Calculated properties

r2SCAN+U run on Mg2VO4 (I41/amd) finished: percent expansion of the a axis for 1% volume expansion = 0.35, relative change in cell parameter c (%) for a relative volume change of 1% = 0.30
r2SCAN+U run on rhombohedral NiPdO3 (R-3, rhombohedral), evaluated at temperature T = 300 K finished: κ_L = 25 W/m·K, lattice contribution to thermal conductivity in the isotopically pure limit = 26 W/m·K, κ_lat (grain size 100 nm) = 12 W/m·K, lattice contribution to the thermal diffusivity = 8.5 mm²/s, C_V per unit volume = 2.98 MJ/(m³ K), specific-heat-weighted anharmonic phonon linewidth in percent of frequency = 0.80
r²SCAN run on hexagonal TbGa3 (P6_3/mmc, hexagonal) finished: electron-phonon resistivity at 300 K = 20.0 micro-ohm cm
r²SCAN run on SrGeTeO6 (P312) finished: heat capacity per unit mass at constant volume and 298 K = 0.423 kJ/(kg K)
r2SCAN + SOC run on hexagonal NaBaBi (P-62m, hexagonal) (remark: The undoped crystal's own electrons and holes change the coefficient by 10 μV/K or more up to 10¹⁸ per cm³ at 600 K and up to 10¹⁹ at 900 K, and the second set's often at heavier doping and lower temperature too. Those values, of which some even have their sign reversed, hang on the gap, and on giving electrons and holes the same relaxation time. r2SCAN usually makes a gap too narrow. HSE06 gives these bands a gap of 0.47 eV) finished: 300 K conductivity-to-relaxation-time ratio (undoped) = 1.6e-05 ×10¹⁸ per Ω m s, 600 K conductivity-to-relaxation-time ratio (undoped) = 0.0098 ×10¹⁸ per Ω m s, 900 K conductivity-to-relaxation-time ratio (undoped) = 0.12 ×10¹⁸ per Ω m s
r2SCAN+rVV10 run on orthorhombic AgInTeS (I2_12_12_1, orthorhombic) finished: d_NN(In–S) = 2.51 Å, d_NN(Ag–S) = 2.55 Å, d_NN(In–Te) = 2.76 Å
r2SCAN + SOC run on monoclinic Cu2GeSe3 (Cc, monoclinic), n-type conduction (remark: The undoped crystal's own electrons and holes change the coefficient by 10 μV/K or more up to 10¹⁸ per cm³ at 300 K, up to 10²⁰ at 600 K and up to 10²⁰ at 900 K, and the second set's often at heavier doping and lower temperature too. Those values hang on the gap, and on giving electrons and holes the same relaxation time. r2SCAN usually makes a gap too narrow. HSE06 gives these bands a gap of 0.42 eV) finished: thermoelectric power at 600 K and a carrier density of 1e+18 cm⁻³ = -45 μV K⁻¹, thermoelectric power at 600 K and a carrier density of 1e+19 cm⁻³ = -87 μV K⁻¹, thermoelectric power at 600 K and a carrier density of 1e+20 cm⁻³ = -150 μV K⁻¹, thermoelectric power at 600 K and a carrier density of 1e+21 cm⁻³ = -64 μV K⁻¹
r2SCAN+U run on rhombohedral CrMoF6 (R-3, rhombohedral), evaluated at temperature T = 600 K finished: a-axis phonon thermal conductivity κ_ph = 4.7 W/m·K, κ_ph ∥ b = 4.7 W/m·K, c-axis phonon thermal conductivity k_ph = 6.8 W/m·K